DFT results

According to WC, a (10-10) thin film of Sr3PdSn3Bi2 (ca. 14 Å thick, in the ordered crystal's own setting) has an E_vac − E_F of 3.01 eV.
According to LDA (VWN), MoP (space group P3m1, #156) has an electronic DOS in a window of about ±0.4 eV centered on the Fermi energy of 0.418 states/eV per atom.
At the GGA-PBEsol level, ordered Sc0.5In0.5N (space group Pmc21, #26) shows a calculated width of the largest electronic gap close to E_F of 1.725 eV and a calculated electronic gap between occupied and empty levels of 1.725 eV.
According to r²SCAN, BaSrW2O8 (space group I-4m2, #119) has a cell volume per atom of 18.1 A^3/atom.